Relaxed structures from a DFT study of interstitial H near the interface of Al2O3 on Al0.25Ga0.75N(0001)

They can include metastable forms and reference structures, such as a clean host or a free molecule. Learned potentials proposed many of the starting structures, and made any amorphous part.

A periodic cell (Al71Ga56H5N75O79, charge -1), relaxed in HSE06:
286
Lattice="11.4785 0 0 -0.4415 11.47 0 -0.3357 -0.4538 23.5157" pbc="T T T"
N 3.487 0.882 0.025
N 5.568 3.193 0.039
N 7.85 5.482 0.037
N 2.527 3.997 0.131
N 10.947 4.787 0.122
N 0.8 10.089 0.074
N 0.355 1.676 0.217
N 8.726 2.397 0.155
N 4.701 6.294 0.179
N 1.706 7.075 0.249
N 6.909 8.595 0.16
N 3.941 9.329 0.23
N 6.536 0.194 0.279
N 10.024 7.844 0.333
N 9.108 10.915 0.339
Al 5.17 1.469 0.733
Ga 2.183 2.176 0.743
Ga 7.347 3.718 0.691
Ga 10.475 3 0.764
Ga 4.318 4.485 0.791
Ga 1.217 5.255 0.815
Ga 9.564 5.996 0.814
Ga 6.539 6.755 0.753
Al 3.459 7.571 0.819
Al 5.662 9.864 0.826
Ga 2.574 10.613 0.79
Ga 10.951 11.331 0.827
Al 8.278 0.719 0.886
Ga 0.342 8.348 0.864
Ga 8.636 9.084 0.926
N 5.162 1.422 2.674
N 2.153 2.167 2.714
N 10.514 2.964 2.715
N 7.399 3.711 2.687
N 4.317 4.53 2.744
N 6.571 6.74 2.667
N 3.309 7.539 2.669
N 5.674 9.987 2.67
N 2.57 10.646 2.743
N 8.248 0.692 2.763
N 1.225 5.289 2.764
N 9.618 6.004 2.766
N 0.359 8.306 2.802
N 8.669 9.076 2.839
N 10.941 11.36 2.766
Al 6.499 0.208 3.325
Al 3.445 0.915 3.341
Ga 5.624 3.221 3.322
Ga 2.561 3.986 3.348
Ga 7.835 5.489 3.345
Ga 0.363 1.689 3.36
Ga 8.734 2.471 3.358
Ga 10.946 4.74 3.386
Ga 4.77 6.396 3.379
Al 1.655 7.04 3.365
Ga 10.03 7.812 3.387
Ga 6.817 8.552 3.434
Ga 3.953 9.287 3.381
Ga 0.824 10.107 3.402
Ga 9.142 10.867 3.396
H 5.184 8.101 4.021
N 6.515 0.175 5.238
N 3.394 0.905 5.266
N 0.305 1.722 5.321
N 8.777 2.476 5.322
N 5.641 3.205 5.287
N 2.533 3.972 5.306
N 7.804 5.544 5.311
N 1.663 7.035 5.275
N 10.038 7.837 5.345
N 10.921 4.706 5.35
N 4.78 6.269 5.366
N 7.026 8.573 5.42
N 3.802 9.42 5.359
N 0.812 10.131 5.354
N 9.17 10.843 5.356
Ga 8.276 0.676 5.921
Ga 5.172 1.421 5.897
Ga 2.089 2.195 5.944
Al 10.498 2.958 5.948
Ga 7.407 3.736 5.914
Ga 4.311 4.488 5.904
Ga 1.221 5.257 5.947
Ga 9.596 6.028 5.918
Al 6.521 6.813 5.913
Ga 3.438 7.587 5.912
Ga 0.35 8.326 5.933
Al 8.746 9.09 5.947
Ga 5.625 9.854 5.913
Al 2.53 10.647 5.941
Ga 11.38 -0.079 5.961
N 6.533 6.803 7.811
N 2.554 10.617 7.847
N -0.062 -0.048 7.927
N 8.281 0.706 7.889
N 5.157 1.442 7.858
N 2.052 2.229 7.931
N 10.495 2.905 7.864
N 7.434 3.7 7.875
N 4.264 4.482 7.854
N 1.249 5.226 7.933
N 9.616 6.012 7.868
N 3.43 7.621 7.88
N 0.349 8.316 7.892
N 8.765 9.103 7.85
N 5.583 9.878 7.875
Ga 5.625 3.23 8.441
Ga 4.754 6.293 8.407
Ga 6.963 8.619 8.429
Ga 6.497 0.19 8.501
Ga 3.391 0.926 8.513
Al 0.327 1.69 8.542
Al 8.744 2.45 8.456
Al 2.567 3.968 8.483
Ga 10.905 4.719 8.5
Ga 7.839 5.522 8.466
Ga 1.68 7.054 8.505
Ga 10.061 7.792 8.506
Al 3.852 9.381 8.462
Ga 0.802 10.096 8.539
Ga 9.193 10.89 8.504
N 8.774 2.472 10.344
N 4.768 6.277 10.336
N 5.602 3.268 10.382
N 2.648 3.98 10.398
N 7.81 5.535 10.42
N 6.938 8.699 10.374
N 3.851 9.415 10.368
N 6.46 0.207 10.47
N 3.365 0.894 10.488
N 0.301 1.682 10.499
N 10.873 4.698 10.477
N 1.692 7.028 10.486
N 10.062 7.758 10.459
N 0.846 10.044 10.509
N 9.212 10.887 10.456
Ga 7.402 3.716 10.916
Ga 1.231 5.2 10.888
Ga 5.122 1.512 11.028
Al 10.455 2.933 11.039
Al 4.381 4.561 10.982
Ga 6.502 6.868 10.952
Ga 3.496 7.597 10.964
Ga 8.746 9.106 10.996
Al 5.592 9.906 10.982
Ga 8.279 0.691 11.055
Ga 2.082 2.23 11.066
Ga 0.339 8.254 11.145
Al 2.552 10.601 11.109
Ga -0.061 -0.183 11.183
Ga 9.536 6.009 11.169
H 8.318 0.732 12.596
O 1.151 4.987 12.721
O 6.604 7.344 12.722
O 5.334 9.903 12.727
O 7.331 3.366 12.752
O 4.732 4.757 12.753
O 3.881 7.479 12.771
O 9.072 8.957 12.822
O 4.737 2.018 12.852
O 10.403 2.974 12.868
O 2.592 10.785 12.911
O 1.876 2.425 12.993
O 9.004 6.109 13.009
O -0.242 10.725 12.992
O 0.235 7.872 13.053
Al 5.688 3.381 13.627
Al 8.162 7.644 13.553
Al 8.754 2.844 13.744
Al 0.509 3.557 13.664
Al 5.327 8.289 13.689
Al 3.994 6.039 13.793
Al 0.832 6.367 13.785
Al 4.168 10.727 13.831
Al 10.578 9.192 13.941
Al 3.325 2.159 13.986
Al 1.14 11.152 14.189
O 8.691 1.276 14.624
O -0.37 5.351 14.596
O 2.41 6.168 14.644
O 5.545 0.393 14.817
Al 9.328 5.701 14.797
O 6.97 8.557 14.751
O 4.152 3.523 14.85
O 5.107 6.775 14.91
O 4.249 9.3 14.866
O 3.1 0.686 14.997
O 9.019 3.95 15.046
O 9.591 7.598 14.989
O 0.439 0.798 15.062
O 6.689 2.905 15.086
O 0.749 9.649 15.125
O 9.481 10.191 15.113
Al 10.168 0.443 15.258
Al 7.046 1.079 15.434
O 0.841 3.348 15.397
O 7.518 5.845 15.537
Al 8.013 9.534 15.836
Al 6.511 7.235 16.006
Al 7.499 4.132 16.185
Al -0.12 4.735 16.325
Al 4.515 0.748 16.356
Al 2.358 6.343 16.415
O 7.276 11.003 16.402
Al 0.55 1.924 16.555
Al 4.356 3.853 16.593
Al 4.029 9.023 16.556
O 2.511 8.096 16.723
O 10.31 1.279 16.777
O 9.747 5.684 16.81
Al 0.986 9.104 16.771
O 0.742 6.135 16.86
Al 9.642 7.465 16.912
O 6.156 1.324 17.034
O 7.984 8.168 16.976
O 3.822 2.258 17.14
O 5.932 4.405 17.241
O 5.306 7.938 17.22
O 3.27 5.109 17.282
O 10.802 8.772 17.297
O 3.951 10.654 17.295
O -0.207 3.404 17.548
O 8.496 3.696 17.662
Al 7.17 0.276 17.927
O 1.502 1.315 17.988
Al 9.615 2.38 17.952
O 1.556 9.799 18.358
O 8.49 1.099 18.646
Al 9.08 5.238 18.556
Al 3.274 2.235 18.823
O 9.718 7.104 18.849
Al 5.058 7.581 18.947
Al 10.28 9.212 18.973
Al 1.522 -0.086 19.101
Al 5.885 4.541 19.07
O 5.901 10.7 19.082
O 2.1 3.586 19.197
Al 2.918 5.214 19.243
O 3.73 8.729 19.25
O 8.681 10.016 19.196
Al 4.078 10.567 19.215
O -0.635 10.922 19.188
Al 0.275 3.364 19.335
O 4.639 5.916 19.295
O 1.677 6.558 19.353
O 3.389 0.521 19.459
O 10.556 2.059 19.479
O 4.781 3.186 19.534
O 10.646 4.841 19.479
Al 1.931 8.363 19.523
Al 9.843 0.389 19.57
O 7.531 5.111 19.57
Al -0.196 6.568 19.693
Al 7.11 9.599 19.719
O 6.49 8.012 19.795
O 0.106 8.417 19.948
O 1.578 -0.348 21.021
O 6.709 2.006 21.227
O 0.545 3.533 21.215
O 3.038 5.026 21.163
O 3.97 10.527 21.177
O 9.281 0.518 21.291
O 2.035 8.589 21.334
O 3.393 2.195 21.425
Al 5.219 2.854 21.44
O 5.787 4.68 21.397
O 8.938 3.754 21.463
Al 7.591 5.037 21.517
O 10.792 6.278 21.452
O 7.237 9.669 21.483
Al 3.172 0.369 21.567
O 8.01 6.84 21.591
O 4.809 7.556 21.568
O 10.018 9.193 21.624
Al 0.469 9.52 21.646
Al 10.587 4.456 21.732
Al 6.616 7.988 21.75
Al 8.326 2.035 21.781
Al 2.235 3.551 21.769
Al 4.458 5.809 21.839
Al 3.658 8.919 21.894
Al 9.613 7.456 22.026
Al 8.739 10.387 22.039
H 0.015 1.196 22.713
H 1.303 6.633 22.749
H 6.236 -0.236 22.772

A periodic cell (Al142Ga112H9N150O158, charge +1), relaxed in HSE06:
571
Lattice="11.037 11.47 0 -11.92 11.47 0 -0.3357 -0.4538 23.5157" pbc="T T T"
N -8.435 12.35 0.015
N 3.044 12.366 0.013
N -6.326 14.611 0.017
N 5.131 14.651 0.047
N 2.496 3.977 0.079
N -0.542 4.792 0.11
N -3.644 5.494 0.071
N 0.795 10.093 0.064
N 2.086 15.471 0.119
N -0.965 16.261 0.114
N -4.051 16.949 0.059
N 0.354 21.559 0.066
N 0.341 1.676 0.199
N 1.691 7.079 0.231
N -4.565 8.59 0.187
N 6.929 8.613 0.172
N 3.94 9.361 0.22
N -0.088 13.153 0.203
N -3.197 13.865 0.15
N 8.274 13.868 0.154
N 4.263 17.76 0.207
N 4.703 6.288 0.318
N -1.453 7.844 0.323
N -7.538 9.327 0.254
N -2.367 10.92 0.326
N 9.109 10.925 0.327
N -5.384 11.62 0.318
N 6.088 11.637 0.319
N 1.289 18.552 0.284
N -1.884 19.313 0.329
Ga -1.014 3.004 0.75
Al -6.747 12.899 0.723
Al 4.726 12.934 0.728
Ga -9.759 13.627 0.714
Ga 1.736 13.656 0.724
Ga -4.565 15.177 0.681
Ga 6.899 15.19 0.688
Ga -7.639 15.81 0.678
Ga -5.273 18.263 0.718
Ga 1.205 5.247 0.785
Ga -1.919 5.999 0.805
Ga -4.947 6.762 0.78
Al 3.397 7.653 0.752
Ga 0.327 8.361 0.849
Ga -8.919 10.616 0.759
Ga 2.552 10.647 0.751
Ga -0.53 11.343 0.807
Ga -1.444 14.474 0.751
Ga 3.875 15.935 0.768
Ga 0.782 16.724 0.805
Ga -2.326 17.465 0.812
Al 3.04 19.042 0.849
Ga -0.97 22.805 0.809
Ga -2.824 9.094 0.897
Ga 8.678 9.107 0.901
Al -5.82 9.826 0.863
Al 5.659 9.846 0.85
Al -3.639 12.184 0.879
Al 7.835 12.192 0.882
Ga -0.088 19.822 0.854
Ga 4.725 6.254 2.578
N -0.97 2.969 2.704
N 1.238 5.301 2.742
N -4.963 6.797 2.737
N 6.535 6.799 2.699
N 3.36 7.581 2.659
N -5.826 9.887 2.749
N 5.65 9.883 2.741
N -8.936 10.666 2.721
N 2.546 10.666 2.716
N -6.755 12.858 2.67
N 4.722 12.861 2.674
N -9.777 13.635 2.694
N 1.705 13.639 2.7
N -1.412 14.44 2.705
N -4.532 15.197 2.684
N 6.95 15.195 2.689
N -7.629 15.897 2.658
N 3.867 15.96 2.729
N 2.949 19.03 2.736
N -1.872 6.013 2.761
N 0.387 8.305 2.789
N -2.761 9.09 2.814
N 8.71 9.085 2.819
N -0.536 11.37 2.75
N 10.939 11.366 2.752
N 7.792 12.15 2.761
N -3.685 12.153 2.759
N 0.79 16.772 2.759
N -2.32 17.481 2.768
N -0.058 19.775 2.796
Ga 2.526 3.967 3.339
Ga -7.618 9.363 3.348
Ga 3.863 9.371 3.341
Al -5.422 11.646 3.337
Al 6.053 11.654 3.337
Al -8.486 12.396 3.333
Al 2.995 12.403 3.335
Ga -6.279 14.649 3.316
Ga 5.19 14.664 3.319
Ga 2.102 15.446 3.345
Ga 0.353 1.693 3.353
Ga -0.539 4.745 3.375
Ga -3.655 5.501 3.356
Al 1.668 7.039 3.367
Ga -1.421 7.805 3.38
Ga -4.532 8.576 3.405
Ga 6.94 8.583 3.411
Ga 0.801 10.116 3.395
Ga -2.321 10.888 3.392
Ga 9.155 10.889 3.395
Ga -0.082 13.168 3.354
Ga -3.189 13.942 3.353
Ga 8.285 13.946 3.353
Ga -0.974 16.215 3.383
Ga -4.094 16.962 3.366
Ga 4.305 17.752 3.353
Al 1.234 18.513 3.376
Ga -1.858 19.275 3.387
Ga 0.36 21.584 3.399
H 4.863 6.426 4.532
N -5.401 11.649 5.238
N 6.076 11.642 5.239
N 0.31 1.723 5.311
N -2.698 2.475 5.312
N 2.546 3.98 5.289
N -0.549 4.708 5.336
N -3.669 5.543 5.31
N -6.687 6.313 5.31
N 1.67 7.036 5.268
N -1.446 7.837 5.331
N -7.642 9.387 5.299
N 3.836 9.381 5.293
N -10.657 10.127 5.344
N 0.823 10.125 5.341
N -2.309 10.839 5.344
N 9.17 10.84 5.346
N -8.518 12.369 5.252
N 2.96 12.366 5.253
N -0.133 13.191 5.312
N -3.143 13.949 5.312
N -6.28 14.689 5.272
N 5.201 14.682 5.278
N 2.1 15.445 5.297
N -0.995 16.175 5.342
N -4.114 17.02 5.318
N 1.22 18.505 5.275
N -1.888 19.308 5.337
N -4.493 8.562 5.356
N 6.987 8.558 5.361
N 4.804 6.331 5.532
Ga 2.091 2.188 5.945
Al -0.977 2.958 5.945
Ga -4.067 3.733 5.916
Ga 4.307 4.463 5.925
Ga -1.877 6.025 5.921
Al -4.951 6.805 5.909
Ga -8.051 7.581 5.915
Ga 0.338 8.329 5.936
Al -2.748 9.086 5.93
Al 8.74 9.092 5.936
Ga -5.849 9.867 5.913
Ga 5.629 9.87 5.923
Al -8.93 10.631 5.924
Al 2.546 10.637 5.924
Ga -3.636 12.15 5.925
Ga 7.841 12.151 5.926
Ga -6.746 12.893 5.9
Ga 4.731 12.899 5.9
Ga 1.652 13.663 5.945
Al -1.418 14.427 5.948
Ga -4.506 15.203 5.925
Ga 3.876 15.975 5.89
Ga -2.307 17.495 5.927
Ga -0.094 19.798 5.939
Ga -0.09 -0.08 5.964
Ga 1.22 5.254 5.954
Al 6.594 6.825 5.991
Ga 3.382 7.624 5.976
Ga -0.534 11.39 5.962
Ga 0.782 16.723 5.951
N -4.945 6.807 7.796
N -2.725 9.1 7.825
N 8.754 9.102 7.831
N -8.911 10.61 7.824
N 2.569 10.607 7.824
N 3.829 15.966 7.83
N -0.056 -0.048 7.92
N 2.06 2.232 7.921
N -0.979 2.907 7.856
N -4.041 3.701 7.868
N 4.271 4.495 7.852
N 1.254 5.229 7.927
N -1.859 6.012 7.861
N 6.551 6.814 7.851
N -8.046 7.624 7.867
N 3.427 7.63 7.905
N 0.349 8.315 7.884
N -5.893 9.878 7.859
N 5.585 9.875 7.867
N -0.498 11.419 7.918
N -3.635 12.177 7.883
N 7.843 12.176 7.884
N -6.759 12.919 7.85
N 4.718 12.916 7.85
N 1.616 13.698 7.921
N -1.421 14.376 7.858
N -4.483 15.174 7.874
N 0.811 16.697 7.926
N -2.299 17.482 7.867
N -0.093 19.788 7.887
Ga -6.72 6.299 8.413
Ga 4.761 6.302 8.439
Ga -4.517 8.619 8.437
Ga 5.186 14.707 8.438
Al 0.331 1.692 8.544
Al -2.729 2.451 8.459
Al 2.57 3.97 8.493
Ga -0.572 4.719 8.507
Ga -3.637 5.524 8.466
Ga 1.67 7.054 8.527
Ga -1.422 7.794 8.505
Ga 6.969 8.634 8.466
Al -7.621 9.38 8.467
Al 3.857 9.389 8.489
Ga -10.668 10.097 8.538
Ga 0.809 10.096 8.537
Ga -2.283 10.886 8.499
Ga 9.198 10.891 8.504
Ga -5.418 11.662 8.502
Ga 6.06 11.667 8.505
Ga -8.523 12.393 8.511
Ga 2.954 12.395 8.51
Al -0.111 13.159 8.543
Al -3.169 13.918 8.462
Ga -6.289 14.702 8.454
Al 2.132 15.441 8.479
Ga -1.008 16.188 8.508
Ga -4.064 16.988 8.495
Ga 1.239 18.524 8.508
Ga -1.859 19.266 8.511
N -2.699 2.473 10.341
N -6.707 6.279 10.332
N -3.141 13.942 10.344
N 2.653 3.982 10.399
N -3.666 5.538 10.414
N 4.771 6.28 10.351
N -4.538 8.7 10.37
N 6.942 8.705 10.391
N -7.623 9.416 10.364
N 3.857 9.419 10.379
N -2.262 10.884 10.445
N 9.219 10.887 10.45
N -6.314 14.741 10.384
N 5.164 14.742 10.373
N 2.212 15.451 10.389
N -4.104 17.005 10.434
N 0.306 1.685 10.494
N -0.601 4.701 10.476
N 1.693 7.029 10.493
N -1.415 7.761 10.451
N -10.626 10.046 10.503
N 0.852 10.044 10.501
N -5.457 11.678 10.462
N 6.022 11.68 10.465
N -8.551 12.364 10.479
N 2.927 12.364 10.478
N -0.136 13.152 10.494
N -1.041 16.17 10.477
N 1.254 18.5 10.481
N -1.856 19.232 10.457
Ga -4.072 3.718 10.916
Ga 1.233 5.2 10.901
Ga -4.512 15.184 10.927
Ga 0.796 16.671 10.892
Al -1.02 2.934 11.043
Al 4.385 4.561 10.998
Ga -4.973 6.867 10.957
Ga 6.509 6.868 10.972
Ga -7.98 7.598 10.97
Ga 3.496 7.602 10.982
Ga -2.73 9.108 10.999
Ga 8.754 9.112 11.01
Al -5.883 9.908 10.985
Al 5.597 9.915 10.999
Ga -6.795 12.982 11.031
Ga 4.683 12.987 11.027
Al -1.46 14.403 11.043
Al 3.944 16.033 10.984
Ga 2.085 2.229 11.07
Al -8.922 10.603 11.111
Al 2.553 10.606 11.114
Ga -3.636 12.158 11.056
Ga 7.843 12.163 11.057
Ga 1.644 13.702 11.066
Ga -0.098 19.727 11.147
Ga -1.94 6.012 11.171
Ga 0.338 8.258 11.151
Ga -11.975 11.289 11.186
Ga -0.499 11.287 11.183
Ga -2.375 17.482 11.181
H -3.598 12.186 12.595
H 7.881 12.191 12.597
O 1.157 4.989 12.729
O -4.871 7.349 12.72
O 6.608 7.351 12.734
O -6.142 9.906 12.725
O 5.336 9.912 12.736
O 6.896 14.837 12.747
O 4.297 16.231 12.75
O 0.715 16.461 12.721
O -7.595 7.479 12.771
O 3.882 7.482 12.781
O -2.403 8.959 12.82
O -7.182 13.492 12.847
O 4.299 13.491 12.845
O -4.583 14.832 12.755
O -7.18 16.232 12.761
O -2.841 20.432 12.83
O -1.071 2.978 12.869
O -8.882 10.792 12.908
O 2.591 10.79 12.908
O -1.512 14.448 12.869
O 1.877 2.425 12.991
O -2.47 6.114 13.005
O -0.237 10.725 12.989
O 1.438 13.899 12.988
O -2.91 17.586 13.011
O -0.201 19.346 13.049
O -0.677 22.202 12.992
O 0.239 7.875 13.051
Al -3.315 7.648 13.555
Al -6.228 14.85 13.631
Al 5.252 14.853 13.625
Al -3.752 19.12 13.565
Al -2.721 2.85 13.75
Al 0.513 3.558 13.669
Al -6.149 8.292 13.691
Al 5.329 8.298 13.699
Al -3.159 14.317 13.75
Al 0.073 15.032 13.667
Al 3.999 6.043 13.805
Al 0.839 6.373 13.791
Al -7.307 10.731 13.831
Al 4.163 10.739 13.836
Al 3.556 17.51 13.795
Al 0.398 17.842 13.786
Al -0.899 9.193 13.945
Al -1.334 20.668 13.949
Al -8.593 13.626 13.984
Al 2.887 13.63 13.982
Al -10.334 11.154 14.193
Al 1.142 11.151 14.19
O -0.364 5.364 14.606
O -3.224 12.748 14.623
O 8.258 12.75 14.625
O -0.804 16.827 14.599
O 1.973 17.639 14.648
O 2.414 6.169 14.657
Al -2.145 5.707 14.793
O -4.506 8.561 14.751
O 6.973 8.565 14.758
O -6.371 11.869 14.814
O 5.109 11.87 14.817
O -7.77 14.991 14.848
O 3.715 14.995 14.844
Al -2.583 17.176 14.796
O -6.368 6.779 14.91
O 5.109 6.783 14.921
O -7.228 9.304 14.863
O 4.245 9.308 14.865
O -1.883 7.603 14.988
O -8.816 12.155 14.998
O 2.668 12.153 14.991
O -2.893 15.425 15.05
O -2.325 19.071 14.994
O 0.449 0.798 15.076
O -2.449 3.957 15.05
O 0.755 9.647 15.126
O -1.994 10.194 15.114
O 9.488 10.196 15.121
O 0.005 12.268 15.067
O -5.224 14.379 15.086
O 6.259 14.38 15.079
O 0.308 21.117 15.124
Al -1.747 11.916 15.26
Al 9.733 11.918 15.264
O 0.841 3.354 15.403
Al -4.869 12.552 15.433
Al 6.611 12.555 15.432
O 0.403 14.821 15.401
O -3.952 5.853 15.531
O -4.392 17.324 15.535
Al -3.465 9.541 15.835
Al 8.017 9.543 15.842
Al -4.964 7.239 16.004
Al 6.518 7.242 16.008
Al -3.974 4.139 16.178
Al -4.412 15.608 16.176
Al -0.12 4.745 16.332
Al -0.556 16.211 16.328
Al 2.357 6.342 16.427
O -4.201 11.009 16.402
O 7.28 11.011 16.405
Al -7.4 12.218 16.352
Al 4.079 12.222 16.352
Al 1.919 17.816 16.418
Al 0.553 1.935 16.561
Al -7.446 9.025 16.551
Al 4.031 9.027 16.55
Al 0.11 13.4 16.556
Al -7.57 15.322 16.585
Al 3.913 15.327 16.585
O -8.961 8.098 16.73
O 2.52 8.095 16.741
O -1.162 1.289 16.785
O -1.731 5.693 16.823
Al 0.992 9.106 16.774
O -1.607 12.756 16.779
O -2.169 17.158 16.82
Al 0.549 20.573 16.771
O 0.745 6.137 16.885
Al -1.834 7.473 16.906
O 0.305 17.609 16.871
Al -2.275 18.938 16.91
O -3.49 8.176 16.979
O -5.765 12.799 17.033
O 5.714 12.804 17.032
O -3.932 19.645 16.985
O -8.1 13.73 17.14
O 3.377 13.732 17.132
O -6.167 7.944 17.22
O 5.311 7.95 17.225
O -5.991 15.886 17.218
O 5.491 15.884 17.226
O 3.265 5.101 17.3
O -0.669 8.772 17.302
O -7.525 10.655 17.296
O 3.952 10.656 17.298
O 2.83 16.58 17.288
O -1.112 20.24 17.304
O -0.197 3.416 17.559
O -0.648 14.883 17.554
O -2.987 3.705 17.666
O -3.432 15.174 17.67
Al -4.753 11.75 17.925
Al 6.724 11.755 17.924
Al -1.871 2.385 17.953
O -10.405 12.815 18.019
O 1.066 12.8 18.001
Al -2.309 13.854 17.951
O -9.918 9.804 18.361
O 1.569 9.802 18.364
Al -2.405 5.247 18.557
O -3.431 12.57 18.645
O 8.044 12.572 18.648
Al -2.837 16.712 18.557
Al -8.67 13.695 18.809
Al 2.819 13.707 18.808
O -1.757 7.117 18.865
Al -6.417 7.582 18.941
Al 5.059 7.583 18.938
O -2.2 18.573 18.864
Al -1.202 9.205 18.973
Al -6.033 16.017 19.024
Al 5.442 16.016 19.044
Al -1.638 20.686 18.972
O -5.577 10.703 19.085
O 5.9 10.704 19.08
Al -10.4 11.383 19.104
Al 1.078 11.385 19.099
O -2.796 10.016 19.221
O 8.684 10.015 19.221
Al -7.395 10.564 19.208
Al 4.08 10.575 19.206
O -0.634 10.919 19.184
O 1.661 15.063 19.216
Al 2.48 16.692 19.241
O -1.077 22.399 19.181
Al 0.265 3.364 19.338
O 2.11 3.592 19.265
Al 2.933 5.225 19.251
O 4.653 5.919 19.301
O -7.743 8.729 19.264
O 3.741 8.729 19.292
Al -0.166 14.828 19.334
O 4.203 17.39 19.301
O 1.686 6.558 19.371
O 1.236 18.034 19.359
O -0.933 2.065 19.482
O -0.847 4.843 19.502
Al 1.936 8.365 19.526
O -8.523 11.989 19.472
O 2.95 11.998 19.468
O -1.369 13.531 19.481
O -7.132 14.676 19.533
O 4.341 14.665 19.528
O -1.28 16.307 19.507
Al 1.497 19.836 19.525
O -3.959 5.119 19.574
Al -2.076 11.858 19.561
Al 9.4 11.864 19.565
O -4.405 16.582 19.579
Al -0.191 6.572 19.69
Al -4.374 9.602 19.726
Al 7.104 9.608 19.72
Al -0.63 18.042 19.693
O -4.996 8.015 19.812
O 6.471 8.022 19.822
O 0.114 8.425 19.955
O -0.332 19.899 19.958
O -10.341 11.121 21.02
O 1.14 11.123 21.019
O 0.521 3.522 21.215
O 3.048 5.048 21.209
O -7.498 10.525 21.192
O 3.985 10.544 21.18
O -5.197 13.484 21.203
O 6.257 13.464 21.227
O 0.101 14.991 21.219
O 2.594 16.511 21.174
O -9.439 8.587 21.346
O 2.039 8.589 21.346
O -2.633 11.993 21.29
O 8.84 11.998 21.292
O -8.512 13.665 21.423
O 2.959 13.675 21.428
Al -6.694 14.318 21.389
Al 4.774 14.326 21.412
O 5.339 16.146 21.427
O -2.564 3.763 21.476
Al -3.905 5.043 21.511
O -0.676 6.286 21.457
O -4.25 9.671 21.498
O 7.227 9.678 21.491
Al -8.739 11.836 21.542
Al 2.736 11.852 21.541
O -2.987 15.234 21.474
O -6.14 16.152 21.477
Al -4.333 16.504 21.498
O -1.113 17.757 21.459
O -3.475 6.838 21.606
O 4.812 7.536 21.64
O -6.666 7.554 21.602
O -1.461 9.192 21.625
Al 0.465 9.52 21.624
O -3.914 18.307 21.609
O -1.907 20.663 21.631
Al 0.026 20.985 21.628
Al 2.222 3.541 21.698
Al -0.909 4.463 21.703
Al 6.62 7.995 21.737
Al 1.793 15.026 21.748
Al -1.33 15.933 21.704
Al -4.867 7.989 21.755
Al -3.586 13.505 21.765
Al 7.874 13.506 21.773
Al 4.464 5.802 21.903
Al -7.817 8.917 21.901
Al 3.668 8.935 21.864
Al 4.016 17.28 21.854
Al -1.866 7.456 22.01
Al -2.738 10.39 22.021
Al 8.739 10.395 22.021
Al -2.3 18.926 22.015
H -0.005 1.2 22.696
H 1.273 6.639 22.731
H -0.429 12.677 22.699
H -5.69 11.141 22.81
H 5.781 11.17 22.81
H 0.923 18.122 22.781
